Computed values

* InAl3Sb4 (No. 215): PBEsol longitudinal sound velocity v_l (polycrystalline) 4.308 km/s, polycrystalline transverse sound velocity 2.382 km/s, θ_D from the mean sound velocity 252.8 K
* MoNi (No. 221): EAM (force field) (remark: doubtful: the cell is unstable against strain in DFT) longitudinal sound velocity v_l (polycrystalline) 5.645 km/s, polycrystalline transverse sound velocity 2.999 km/s, θ_D from the mean sound velocity 416.4 K
* rock-salt RbI: PBEsol longitudinal sound velocity v_l (polycrystalline) 2.235 km/s, polycrystalline transverse sound velocity 1.207 km/s, θ_D from the mean sound velocity 110.0 K [experimental value: longitudinal speed of sound 2.24 km/s (B1, polycrystal), transverse speed of sound 1.16 km/s (B1, polycrystal), Debye temperature 102 K (from elastic constants)]
* Rb3KCl4 (Pm-3m): PBE longitudinal sound velocity v_l (polycrystalline) 3.299 km/s, polycrystalline transverse sound velocity 1.845 km/s, θ_D from the mean sound velocity 184.1 K [experimental value: K0.25Rb0.75Cl (alloy, rock salt, Fm-3m): longitudinal speed of sound 3.203 km/s (300 K, Hill average from single-crystal stiffnesses, resonance), transverse speed of sound 1.733 km/s (300 K, Hill average from single-crystal stiffnesses, resonance)]
* TiVSi4 (No. 22): r2SCAN longitudinal sound velocity v_l (polycrystalline) 8.853 km/s, polycrystalline transverse sound velocity 5.535 km/s, θ_D from the mean sound velocity 768.2 K
* Lu3PbC (Pm-3m): PET-OMAD-S (machine-learned potential) longitudinal sound velocity v_l (polycrystalline) 3.799 km/s, polycrystalline transverse sound velocity 2.272 km/s, θ_D from the mean sound velocity 270.3 K
* rock-salt CaS: PBE longitudinal sound velocity v_l (polycrystalline) 6.554 km/s, polycrystalline transverse sound velocity 3.932 km/s, θ_D from the mean sound velocity 453.6 K
* Sn3Ge5 (P-43m): PET-OMAD-S (machine-learned potential) longitudinal sound velocity v_l (polycrystalline) 3.943 km/s, polycrystalline transverse sound velocity 2.143 km/s, θ_D from the mean sound velocity 237.0 K
* cubic Mg2Ge, at 3 GPa: PBE longitudinal sound velocity v_l (polycrystalline) 6.277 km/s, polycrystalline transverse sound velocity 3.862 km/s, θ_D from the mean sound velocity 461.1 K [experimental value: Mg2Ge (Fm-3m) at ambient pressure: Debye temperature 363 K (300 K)]
* rock-salt NaCl (No. 225): PBE longitudinal sound velocity v_l (polycrystalline) 4.574 km/s, polycrystalline transverse sound velocity 2.635 km/s, θ_D from the mean sound velocity 306.7 K [experimental value: longitudinal speed of sound 4.56 km/s (300 K, isotropic average from single-crystal constants), transverse speed of sound 2.59 km/s (halite, isotropic polycrystal average), Debye temperature 297 K (from measurements near half the Debye temperature)]
* fluorite-type SrCl2 (Fm-3m), at 1.5 GPa: PET-OMAD-S (machine-learned potential) longitudinal sound velocity v_l (polycrystalline) 4.494 km/s, polycrystalline transverse sound velocity 2.218 km/s, θ_D from the mean sound velocity 248.8 K [experimental value: SrCl2 (fluorite, Fm-3m) at ambient pressure: longitudinal speed of sound 4.284 km/s (298 K, isotropic Hill average from single-crystal constants, Brillouin scattering elastic constants), transverse speed of sound 2.173 km/s (single crystal, 298 K, isotropic Hill average from single-crystal elastic constants, Brillouin scattering), Debye temperature 238.4 K (300 K, from elastic constants, Hill average from single-crystal constants)]
* diamond cubic Si (No. 227), at 6 GPa: PET-OMAD-S (machine-learned potential) longitudinal sound velocity v_l (polycrystalline) 8.557 km/s, polycrystalline transverse sound velocity 4.551 km/s, θ_D from the mean sound velocity 568.5 K [experimental value: Si (Fd-3m) at ambient pressure: transverse speed of sound 5.41 km/s; Si (cubic, Fd-3m) at ambient pressure: longitudinal speed of sound 8.98 km/s (0 K); Si (diamond, Fd-3m) at ambient pressure: Debye temperature 658 K (below 4 K)]
* ScRh3B (Pm-3m): PET-OMAD-S (machine-learned potential) longitudinal sound velocity v_l (polycrystalline) 6.021 km/s, polycrystalline transverse sound velocity 3.231 km/s, θ_D from the mean sound velocity 451.5 K
* ZnMgO2 (No. 160), +0.75% axial strain in the [11-20] direction: PBEsol longitudinal sound velocity v_l (polycrystalline) 6.636 km/s, polycrystalline transverse sound velocity 3.142 km/s, θ_D from the mean sound velocity 461.7 K
* Ti3SiRu4 (No. 229): PBEsol longitudinal sound velocity v_l (polycrystalline) 6.898 km/s, polycrystalline transverse sound velocity 3.811 km/s, θ_D from the mean sound velocity 530.1 K
* CsCl-type PdCa (No. 221): PET-OMAD-S (machine-learned potential) longitudinal sound velocity v_l (polycrystalline) 3.808 km/s, polycrystalline transverse sound velocity 1.790 km/s, θ_D from the mean sound velocity 218.0 K
* NbRu2Al (Fm-3m), at 9 GPa: PET-OMAD-S (machine-learned potential) longitudinal sound velocity v_l (polycrystalline) 6.861 km/s, polycrystalline transverse sound velocity 3.793 km/s, θ_D from the mean sound velocity 524.1 K
* InAgAu (No. 216): PET-OMat-S (machine-learned potential) longitudinal sound velocity v_l (polycrystalline) 2.494 km/s, polycrystalline transverse sound velocity 0.242 km/s, θ_D from the mean sound velocity 29.00 K
* AuSb2 (No. 205), at 4 GPa: PET-OMAD-S (machine-learned potential) longitudinal sound velocity v_l (polycrystalline) 3.644 km/s, polycrystalline transverse sound velocity 1.591 km/s, θ_D from the mean sound velocity 186.2 K [experimental value: AuSb2 (Pa-3) at ambient pressure: Debye temperature 152 K (from 197Au recoil-free fraction, Mössbauer recoil-free fraction)]
* Cs4I3Br (Im-3m): PBE longitudinal sound velocity v_l (polycrystalline) 2.479 km/s, polycrystalline transverse sound velocity 1.394 km/s, θ_D from the mean sound velocity 129.0 K
* ullmannite-type PdSbS: PET-OMAD-S (machine-learned potential) longitudinal sound velocity v_l (polycrystalline) 4.471 km/s, polycrystalline transverse sound velocity 2.247 km/s, θ_D from the mean sound velocity 278.6 K
* 2H-SiC (No. 186), (10-10)-plane biaxial strain: +3%: PBEsol longitudinal sound velocity v_l (polycrystalline) 11.64 km/s, polycrystalline transverse sound velocity 7.564 km/s, θ_D from the mean sound velocity 1115 K [experimental value: unstrained SiC (3C, F-43m): Debye temperature 1200 K (300 K); unstrained SiC (phase not stated): transverse speed of sound 7.2 km/s (ceramic, armour-grade tile, density 3.155 g/cm3, ultrasonic); unstrained SiC (α, P63mc): longitudinal speed of sound 12.06 km/s (ceramic, 1% voids, 3.177 g/cm3)]
* B1 CdS: PBEsol longitudinal sound velocity v_l (polycrystalline) 4.713 km/s, polycrystalline transverse sound velocity 2.502 km/s, θ_D from the mean sound velocity 307.8 K [experimental value: CdS (P63mc): longitudinal speed of sound 4.5 km/s (300 K), transverse speed of sound 1.8 km/s (300 K); CdS (wurtzite, P63mc): Debye temperature 219 K (0 K)]
* rock-salt HfN, at 3 GPa: PET-OMAD-S (machine-learned potential) longitudinal sound velocity v_l (polycrystalline) 5.798 km/s, polycrystalline transverse sound velocity 3.361 km/s, θ_D from the mean sound velocity 495.8 K [experimental value: HfN (B1, Fm-3m) at ambient pressure: Debye temperature 421 K (calorimetric, computed per mole of metal atoms, not per mole of all atoms, low-temperature specific heat)]